Calculated properties

formula & case & functional & remark & thermodynamic transition level ε(+1/-1) relative to the valence band maximum of amorphous Y2O3 [eV] \\
\hline
hydrogen interstitial close to the amorphous Y2O3/amorphous SiO2 interface & 5.6 Å into the amorphous Y2O3 from interface 2, bonded to 1 O + 1 Y at charge +1, bonded to 4 Y at charge -2 & HISS & one site in one model; its depth differs with its charge; the same calculation in HSE06 missed its lab check & 3.35 \\